Compound, System, Theory, Remark, Result
α-cristobalite SiO2(101) with 4.9 single silanols per nm², "etch step (*O)2Si(OH)2 + HCOOH(g) → (*O)Si(OCHO)(OH)2 + *OH (HCOOH breaking the Si-O back bond; once the site has reacted with 1 H2O), 1.63 nm² cell", r2SCAN+rVV10, this method missed its lab check on barriers, activation energy E_a with respect to the adsorbed reactant state 1.38 eV; transition-state energy relative to the separated reactants 0.49 eV; backward barrier 0.51 eV
hydroxylated (0001) surface of α-Al2O3 with a bridging OH density of 15.3 nm⁻², "reaction O-H* + (O)2MoCl3* → (O)3MoCl2* + HCl (later ligand exchange; following O-H* + MoCl5 → O-MoCl4* + HCl and then O-H* + O-MoCl4* → (O)2MoCl3* + HCl; the grafted Mo is bonded to two O and one OH of the surface), 1.37 nm² cell", r2SCAN+rVV10, this method missed its lab check on barriers; a higher saddle may lie on the way, E_a from an intermediate 0.84 eV; reverse reaction barrier measured from an intermediate 0.51 eV; overall kinetic barrier for reaction and desorption (largest cumulative climb between any state and a later one) 1.03 eV
"hydroxylated monoclinic HfO2(-111), with 2.3 terminal OH and 2.3 bridging OH per nm²", "reaction O-H* + AlEt3 → O-AlEt2* + C2H6 (first ligand exchange), 1.31 nm² cell", r2SCAN+rVV10, this method missed its lab check on barriers; other bonds change too, energy barrier measured from the adsorbed state 0.46 eV; transition-state energy relative to the separated reactants -1.68 eV; reverse barrier from the adsorbed products 0.92 eV
otherwise hydrogen-terminated Si(110) surface, "reaction GeCl4(g) → GeCl3* + Cl* (dissociative adsorption) at two top atoms that surface each other across a trough (bare Si and bare Si), 1.25 nm² cell", r2SCAN+rVV10, this method missed its lab check on barriers, "energy barrier measured from the adsorbed state 0.03 eV; transition-state energy relative to the separated reactants -0.33 eV; reverse activation barrier E_a(rev) 2.61 eV; overall reaction barrier, maximum energy rise from any state to a subsequent state 0.03 eV"
Ge(100)-(2×1) with H-Ge-Ge-H surface dimers (one H per dimer atom), "reaction Ge-H* + BuSH → Ge-SBu* + H2 (BuSH = butanethiol), 1.28 nm² cell", optB88-vdW//r2SCAN+rVV10, r2SCAN+rVV10 missed its lab check on barriers, reaction barrier from the adsorbed state 1.54 eV; transition-state energy relative to the separated reactants 1.04 eV
F-terminated m-ZrO2(-111) (18.0 F nm⁻²), "ligand transfer F* + BCl3 → Cl* + BFCl2, which hands Cl to a top Zr atom (originally bonded to 5 F and 3 O; already with 2 Cl in place of as many F), 1.33 nm² cell", rev-vdW-DF2//r2SCAN+rVV10, "r2SCAN+rVV10 missed its lab check on barriers; a surface atom is also pulled from its site; the starting surface has a lower form; the surface is metastable, as it has a lower form", "energy barrier from the adsorbed state 0.80 eV; transition-state energy relative to the separated reactants 0.41 eV; reverse barrier from the adsorbed products 0.74 eV; overall barrier height with desorption, max(E_j − E_i) for state j after state i 0.80 eV"
wurtzite-phase ZnO(0001) ALD starting surface with 5.6 bridging hydroxyls (OH) per nm², "reaction O-H* + In(NMe2)3 → O-In(NMe2)2* + HNMe2 (first ligand exchange), 1.08 nm² cell", rev-vdW-DF2//r2SCAN+rVV10, r2SCAN+rVV10 missed its lab check on barriers; the polar slab has an unscreened field, energy barrier measured from the adsorbed state 0.34 eV; transition-state energy relative to the separated reactants -2.23 eV; reverse barrier from the adsorbed products 0.41 eV; overall kinetic barrier for reaction and desorption (largest cumulative climb between any state and a later one) 0.53 eV
amorphous Ta2O5 with 4.7 OH per 100 Å² of surface, "reaction O-H* + MoCl5 → O-MoCl4* + HCl at a full inhibitor layer of butanethiol (bound by BuSH + OH* → C4H9S* + H2O; 3.1 per nm²), 1.27 nm² cell", optB88-vdW//r2SCAN+rVV10, "not checked against measurements; from a constrained structure, not a true saddle; one patch of a glass that a learned potential made; the reference layer relaxed to a lower form; the slab has a lower form", reaction barrier from the adsorbed state 1.31 eV